First-principles data

When W4Li7N8 (space group R-3m) is calculated with r2SCAN, the ρ is 8.79 g/cc, the E_coh is 5.07 eV atom⁻¹ and the N(EF) is 0.07 per eV per atom.

We ran r2SCAN+rVV10 on TlCsF3 (space group Fm-3m) and found that its ρ is 6.12 g/cc, its energy above the lowest-energy combination of other phases is 6 meV atom⁻¹ and its E_coh is 3.63 eV atom⁻¹.

We ran r2SCAN on Ta2MoO8 (space group Cm) and found that its ρ is 6.39 g/cc, its energy above the lowest-energy combination of other phases is 40 meV atom⁻¹ and its E_coh is 6.72 eV atom⁻¹.

We ran r2SCAN+rVV10 on PbAgSF (space group Cmme) and found that its ρ is 7.83 g/cc, its energy above the lowest-energy combination of other phases is 6 meV atom⁻¹ and its E_coh is 3.73 eV atom⁻¹.

We ran r2SCAN+rVV10 on ScCdCsSe2S (space group Cmcm) and found that its ρ is 4.76 g/cc, its energy above the lowest-energy combination of other phases is 63 meV atom⁻¹ and its E_coh is 3.98 eV atom⁻¹.

We ran r2SCAN on CdPd2Fe (space group I4/mmm) and found that its ρ is 10.27 g/cc, its energy above the lowest-energy combination of other phases is 85 meV atom⁻¹, its E_coh is 3.69 eV atom⁻¹ and its N(EF) is 0.56 per eV per atom.

When EuNiO3 (space group Pnma) is calculated with PBE, the ρ is 7.81 g/cc, the energy above the lowest-energy combination of other phases is -8 meV atom⁻¹, the E_coh is 5.06 eV atom⁻¹ and the N(EF) is 1.43 per eV per atom.

When Pb3W2Tc2O13 (space group P1) is calculated with r2SCAN+U, the ρ is 7.86 g/cc and the energy above the lowest-energy combination of other phases is 68 meV atom⁻¹.

When CdCrO3(SO4) (space group P-1) is calculated with r2SCAN, the ρ is 3.33 g/cc and the E_coh is 4.30 eV atom⁻¹.

We ran r2SCAN on Mn2Zr3 (space group I4/mmm) (non-spin-polarized) and found that its ρ is 7.24 g/cc, its E_coh is 4.57 eV atom⁻¹ and its N(EF) is 0.793 per eV per atom.

When AgBa2TaO6 (space group Fm-3m) is calculated with r2SCAN, the ρ is 7.70 g/cc, the energy above the lowest-energy combination of other phases is 58 meV atom⁻¹ and the E_coh is 5.65 eV atom⁻¹.

We ran r2SCAN on Cs2KU2Si4O14 (space group Cmmm) and found that its ρ is 4.89 g/cc, its energy above the lowest-energy combination of other phases is 6 meV atom⁻¹, its E_coh is 6.18 eV atom⁻¹ and its N(EF) is 0.26 per eV per atom.

When VCl3 (vanadium(III) chloride) (space group Fddd) is calculated with r2SCAN+U+rVV10, the ρ is 2.83 g/cc and the energy above the lowest-energy combination of other phases is 5 meV atom⁻¹. As measured, VCl3 (R-3) has a density of 2.87 g/cm³ (X-ray density).

We ran PBE on Al2NiSc (space group Cmcm) and found that its ρ is 4.08 g/cc, its energy above the lowest-energy combination of other phases is -50 meV atom⁻¹, its E_coh is 4.59 eV atom⁻¹ and its N(EF) is 0.45 per eV per atom.

We ran r2SCAN on AuPt4Ba (space group Cmmm) and found that its ρ is 15.42 g/cc, its energy above the lowest-energy combination of other phases is 37 meV atom⁻¹, its E_coh is 5.22 eV atom⁻¹ and its N(EF) is 0.54 per eV per atom.

We ran PBE on Pb4MgCs2 (space group Imm2) and found that its ρ is 5.00 g/cc, its energy above the lowest-energy combination of other phases is 55 meV atom⁻¹ and its E_coh is 2.24 eV atom⁻¹.